* SrCoAl4 (Pmma): r²SCAN shear modulus 50 GPa, Young's modulus 118 GPa
* KLi₂SbTe₄ (I4̄2m), (101) surface: r2SCAN+rVV10 ionization potential 4.56 eV
* sodium peroxide (Na₂O₂) (P6̄2m), (101̄1) surface: r2SCAN+rVV10 surface energy 0.81 J/m2
* K3ZnH5 (I4/mcm): r²SCAN hole self-trapping energy 0.57 eV, depth of the self-trapped hole's level 1.43 eV
* Sr₂Ce₂O₅ (Cmcm): r²SCAN bulk modulus 102 GPa
* La₃Pt₃Bi₄ (I4̄3d), (211) surface: r2SCAN+rVV10 surface energy 1.01 J/m2
* AlCrTi₂Ta₂O₁₂ (Cmmm): HSE06 volume 10.5 Å³/atom
* CuVMo₃S₈ (P2₁/c): r²SCAN magnetic moment 0.00 μB/atom
* Mg₃ZnN (Pm3̄m): r2SCAN+rVV10 magnetic moment 0.00 μB/atom
* MnCr₂O₆ (P4₂/mnm), (001) surface: r²SCAN surface energy 1.31 J/m2
* Ba4Zn3Si20 (Pm-3n): r²SCAN bulk modulus 77 GPa
* FeSiB (C2/m): r²SCAN density 5.25 g/cm³, energy above competing phases 58 meV/atom, cohesive energy 5.35 eV/atom, states at Fermi level 0.09 per eV per atom
* skutterudite Co₂Ge₃S₃: r²SCAN density 5.60 g/cm³, energy above competing phases -73 meV/atom, cohesive energy 4.14 eV/atom [experimental value: Co2Ge3S3 (R3): density 5.54 g/cm³ (directly measured density)]
* La₃NiBi (Pnma), (001) surface: r²SCAN surface energy 0.75 J/m2
* NaCa5Nb6O19 (P21): r²SCAN density 4.55 g/cm³, energy above competing phases 23 meV/atom, cohesive energy 6.43 eV/atom, states at Fermi level 0.19 per eV per atom
* ordered W₀.₅Mo₀.₅S₂ (Pnma): r²SCAN density 5.86 g/cm³, energy above competing phases -1 meV/atom, cohesive energy 5.18 eV/atom